Computed values

Crystal & Space group & Method & Spectral width of the hyperbolic regime [eV] & avg. Im ε_inter for λ from 800 to 2500 nm \\
\hline
TlCu4Se3 & P4/mmm & r²SCAN & 0.00 & 4.8 \\
Mo5 Nb1 Ta6 & Cmmm & r²SCAN & 0.00 & 31 \\
Bi1 P1 Si1 & P3m1 & r2SCAN+rVV10 & 1.32 & 0.72 \\
Al9 Ca1 Rh2 & I41/amd & r²SCAN & 0.00 & 45 \\